Computed values

formula	symmetry	case	method	remark	result
(100) PbFCl-type NdSeF surface	-	slab thickness = 8.0 Å	PBEsol	-	ionization energy 5.05 eV
(100) MgZnO₂ surface	P4/nmm	slab thickness = 7.5 Å	SevenNet-0 (machine-learned potential)	-	surface energy 1.83 J/m²
2H delafossite AuAlO₂	-	-	HSE06	-	theoretical band gap 1.79 eV
Cd2Zn3Se5	I-4m2	(100) surface, 8.2 Å film	r²SCAN	-	ionization energy 5.90 eV
FeAlGe	P42/mmc	Ni substituting for Fe, 1 in 8	SOGGA	doubtful: it includes the strain energy of another functional's geometry	substitution energy -0.20 eV
VPt₃S₄Se₄	Pm	-	HSE06+D3	-	magnetic moment 0.08 μB per atom
ZrPtNi₂Pd₂	Imm2	-	HISS	-	bulk modulus 209 GPa
MgIrGe	P4/nmm	-	LDA	-	density of states within about 0.4 eV of the Fermi level 0.385 states/eV per atom
Cu₂Al₃	P3̄m1	-	r2SCAN+D4	-	density of states within about 0.2 eV of the Fermi level 0.209 states/eV per atom
Pd3Ag	P63/mmc	(0001) surface, 9.1 Å film	MACE-MPA-0 (machine-learned potential)	-	surface energy 1.15 J/m²
TaNb₆MoC₄	P3m1	neutral niobium vacancy (VNb) (site 5 of 6), 48-atom host supercell	r2SCAN+SOC	-	density of states within about 0.4 eV of the Fermi level 0.426 states/eV per atom
HfW₂Fe₉	R3̄m	neutral tungsten vacancy (VW), 36-site supercell, all Δμ = 0 relative to the elemental phases	r2SCAN+rVV10	-	formation energy 3.26 eV
BaSc4Al5	P4/mmm	(110) surface, 9.8 Å film	r²SCAN	-	density of states within about 0.2 eV of the Fermi level 0.636 states/eV per atom
YAgSi	Pnma	(100) surface, 14.1 Å film	WC	-	density of states within about 0.2 eV of the Fermi level 0.352 states/eV per atom
Hf₂IrPd	-	film with its surfaces parallel to the (001) planes, around 9 Å in thickness, indices relative to the ordered structure's axes, outermost Ir exchanged for Co	HISS	-	theoretical band gap 0.00 eV
(110) Ta₄WRu surface	P4/mmm	slab thickness = 9.0 Å	HSE06	doubtful: it includes the strain energy of another functional's geometry	surface energy 3.04 J/m²